First-principles data

With transition-state theory on CCSD(T)//PBE0-D3(BJ), we obtain for the gas-phase reaction Si(NMe2)3(NEt2) → SiH(NMe2)3 + EtN=CHMe (remark: not checked against measurements) a log10 of the high-pressure rate constant in s⁻¹ (200 °C) of -22.0, a log10 of the high-pressure rate constant in s⁻¹ (300 °C) of -15.9 and a log10 of the high-pressure rate constant in s⁻¹ (400 °C) of -11.6.
Calculations on the gas-phase reaction TaCl4(NEtMe) → TaHCl4 + MeN=CHMe with transition-state theory on ωB97M(2)//PBE0-D3(BJ) (remark: not checked against measurements; the saddle lies below the separated products) yield a log10 of the high-pressure rate constant in s⁻¹ (200 °C) of -5.0, a log10 of the high-pressure rate constant in s⁻¹ (300 °C) of -1.8 and a log10 of the high-pressure rate constant in s⁻¹ (400 °C) of 0.4.
With transition-state theory on ωB97M-V//PBE0-D3(BJ), we obtain for the gas-phase reaction AlCl2(OEt) → AlCl2(OH) + C2H4 (remark: not checked against measurements) a log10 of the high-pressure rate constant in s⁻¹ (200 °C) of -15.6, a log10 of the high-pressure rate constant in s⁻¹ (300 °C) of -10.6 and a log10 of the high-pressure rate constant in s⁻¹ (400 °C) of -7.0.
With transition-state theory on PBE0-D3(BJ), we obtain for the gas-phase reaction AsEt3 → AsHEt2 + C2H4 (remark: not checked against measurements) a log10 of the high-pressure rate constant in s⁻¹ (200 °C) of -15.5, a log10 of the high-pressure rate constant in s⁻¹ (300 °C) of -10.4 and a log10 of the high-pressure rate constant in s⁻¹ (400 °C) of -6.7.
With transition-state theory on CCSD(T)//PBE0-D3(BJ), we obtain for the gas-phase reaction Ag(OMe) → AgH + HCHO (remark: not checked against measurements) a log10 of the high-pressure rate constant in s⁻¹ (200 °C) of 0.4, a log10 of the high-pressure rate constant in s⁻¹ (300 °C) of 2.7 and a log10 of the high-pressure rate constant in s⁻¹ (400 °C) of 4.3.
Calculations on the gas-phase reaction AsH2(NEtMe) → AsH2(NHMe) + C2H4 with transition-state theory on PBE0-D3(BJ) (remark: not checked against measurements) yield a log10 of the high-pressure rate constant in s⁻¹ (200 °C) of -16.0, a log10 of the high-pressure rate constant in s⁻¹ (300 °C) of -10.9 and a log10 of the high-pressure rate constant in s⁻¹ (400 °C) of -7.2.
With transition-state theory on r2SCAN-D4//PBE0-D3(BJ), we obtain for the gas-phase reaction Be(OiPr)2 → Be(OH)(OiPr) + propene (remark: not checked against measurements) a log10 of the high-pressure rate constant in s⁻¹ (200 °C) of -13.7, a log10 of the high-pressure rate constant in s⁻¹ (300 °C) of -8.9 and a log10 of the high-pressure rate constant in s⁻¹ (400 °C) of -5.5.
Calculations on the gas-phase reaction PH2Br → PH + HBr with transition-state theory on r2SCAN-D4//ωB97M-V (remark: not checked against measurements; the products need a change of spin) yield a log10 of the high-pressure rate constant in s⁻¹ (200 °C) of -17.8, a log10 of the high-pressure rate constant in s⁻¹ (300 °C) of -12.2 and a log10 of the high-pressure rate constant in s⁻¹ (400 °C) of -8.2.
With transition-state theory on CCSD(T)//PBE0-D3(BJ), we obtain for the gas-phase reaction PH2(NEtMe) → PH2(NHMe) + C2H4 (remark: not checked against measurements) a log10 of the high-pressure rate constant in s⁻¹ (200 °C) of -18.6, a log10 of the high-pressure rate constant in s⁻¹ (300 °C) of -13.0 and a log10 of the high-pressure rate constant in s⁻¹ (400 °C) of -9.1.
With transition-state theory on ωB97M-V//PBE0-D3(BJ), we obtain for the gas-phase reaction Si(NHiPr)(NMe2)3 → Si(NH2)(NMe2)3 + propene (remark: not checked against measurements) a log10 of the high-pressure rate constant in s⁻¹ (200 °C) of -19.2, a log10 of the high-pressure rate constant in s⁻¹ (300 °C) of -13.5 and a log10 of the high-pressure rate constant in s⁻¹ (400 °C) of -9.5.
Calculations on the gas-phase reaction BiH2(NMe2) → BiH3 + MeN=CH2 with transition-state theory on r2SCAN-D4//PBE0-D3(BJ) (remark: not checked against measurements) yield a log10 of the high-pressure rate constant in s⁻¹ (200 °C) of -14.2, a log10 of the high-pressure rate constant in s⁻¹ (300 °C) of -9.4 and a log10 of the high-pressure rate constant in s⁻¹ (400 °C) of -6.0.
Calculations on the gas-phase reaction Ti(NMe2)3(NEt2) → TiH(NMe2)3 + EtN=CHMe with transition-state theory on PBE0-D3(BJ) (remark: not checked against measurements) yield a log10 of the high-pressure rate constant in s⁻¹ (200 °C) of -8.4, a log10 of the high-pressure rate constant in s⁻¹ (300 °C) of -4.6 and a log10 of the high-pressure rate constant in s⁻¹ (400 °C) of -2.0.
With transition-state theory on CCSD(T)//PBE0-D3(BJ), we obtain for the gas-phase reaction GaEtCl2 → GaHCl2 + C2H4 (remark: not checked against measurements) a log10 of the high-pressure rate constant in s⁻¹ (200 °C) of -9.7, a log10 of the high-pressure rate constant in s⁻¹ (300 °C) of -5.7 and a log10 of the high-pressure rate constant in s⁻¹ (400 °C) of -3.0.
Calculations on the gas-phase reaction PtHMe(cod) → Pt(cod) + CH4 (cod: 1,5-cyclooctadiene) with transition-state theory on PBE0-D3(BJ) (remark: not checked against measurements; the saddle lies below the separated products) yield a log10 of the high-pressure rate constant in s⁻¹ (200 °C) of -0.8, a log10 of the high-pressure rate constant in s⁻¹ (300 °C) of 2.3 and a log10 of the high-pressure rate constant in s⁻¹ (400 °C) of 4.5.
With transition-state theory on PBE0-D3(BJ), we obtain for the gas-phase reaction Mo(NEt2)5 → Mo(NHEt)(NEt2)4 + C2H4 (remark: not checked against measurements) a log10 of the high-pressure rate constant in s⁻¹ (200 °C) of -15.1, a log10 of the high-pressure rate constant in s⁻¹ (300 °C) of -10.1 and a log10 of the high-pressure rate constant in s⁻¹ (400 °C) of -6.6.
With transition-state theory on PBE0-D3(BJ), we obtain for the gas-phase reaction TiEtCl3 → TiHCl3 + C2H4 (remark: not checked against measurements; the saddle lies below the separated products) a log10 of the high-pressure rate constant in s⁻¹ (200 °C) of -3.6, a log10 of the high-pressure rate constant in s⁻¹ (300 °C) of -0.7 and a log10 of the high-pressure rate constant in s⁻¹ (400 °C) of 1.4.
Calculations on the gas-phase reaction SnMe3(OEt) → SnMe3(OH) + C2H4 with transition-state theory on CCSD(T)//PBE0-D3(BJ) (remark: not checked against measurements) yield a log10 of the high-pressure rate constant in s⁻¹ (200 °C) of -15.0, a log10 of the high-pressure rate constant in s⁻¹ (300 °C) of -10.0 and a log10 of the high-pressure rate constant in s⁻¹ (400 °C) of -6.4.
With transition-state theory on ωB97M(2)//PBE0-D3(BJ), we obtain for the gas-phase reaction BCl2(NEtMe) → BCl2(NHMe) + C2H4 (remark: not checked against measurements) a log10 of the high-pressure rate constant in s⁻¹ (200 °C) of -24.9, a log10 of the high-pressure rate constant in s⁻¹ (300 °C) of -18.0 and a log10 of the high-pressure rate constant in s⁻¹ (400 °C) of -13.2.
Calculations on the gas-phase reaction BH2Me → BH + CH4 with transition-state theory on ωB97M(2)//PBE0-D3(BJ) (remark: not checked against measurements) yield a log10 of the high-pressure rate constant in s⁻¹ (200 °C) of -31.3, a log10 of the high-pressure rate constant in s⁻¹ (300 °C) of -23.5 and a log10 of the high-pressure rate constant in s⁻¹ (400 °C) of -18.0.
With transition-state theory on r2SCAN-D4//PBE0-D3(BJ), we obtain for the gas-phase reaction TaCl4(NHEt) → TaCl4(NH2) + C2H4 (remark: not checked against measurements) a log10 of the high-pressure rate constant in s⁻¹ (200 °C) of -16.1, a log10 of the high-pressure rate constant in s⁻¹ (300 °C) of -10.8 and a log10 of the high-pressure rate constant in s⁻¹ (400 °C) of -7.1.
With transition-state theory on r2SCAN-D4//PBE0-D3(BJ), we obtain for the gas-phase reaction Pb(OiPr)4 → PbH(OiPr)3 + Me2CO (remark: not checked against measurements) a log10 of the high-pressure rate constant in s⁻¹ (200 °C) of -3.0, a log10 of the high-pressure rate constant in s⁻¹ (300 °C) of 0.1 and a log10 of the high-pressure rate constant in s⁻¹ (400 °C) of 2.2.
With transition-state theory on r2SCAN-D4//PBE0-D3(BJ), we obtain for the gas-phase reaction HfCl3(NEt2) → HfCl3(NHEt) + C2H4 (remark: not checked against measurements) a log10 of the high-pressure rate constant in s⁻¹ (200 °C) of -20.8, a log10 of the high-pressure rate constant in s⁻¹ (300 °C) of -14.9 and a log10 of the high-pressure rate constant in s⁻¹ (400 °C) of -10.6.
Calculations on the gas-phase reaction InH2(NEt2) → InH3 + EtN=CHMe with transition-state theory on ωB97M(2)//PBE0-D3(BJ) (remark: not checked against measurements) yield a log10 of the high-pressure rate constant in s⁻¹ (200 °C) of -1.3, a log10 of the high-pressure rate constant in s⁻¹ (300 °C) of 1.3 and a log10 of the high-pressure rate constant in s⁻¹ (400 °C) of 3.0.
With transition-state theory on r2SCAN-D4//PBE0-D3(BJ), we obtain for the gas-phase reaction SiH3(NH2) → SiH2 + NH3 (remark: not checked against measurements; the saddle lies below the separated products) a log10 of the high-pressure rate constant in s⁻¹ (200 °C) of -18.3, a log10 of the high-pressure rate constant in s⁻¹ (300 °C) of -12.8 and a log10 of the high-pressure rate constant in s⁻¹ (400 °C) of -8.9.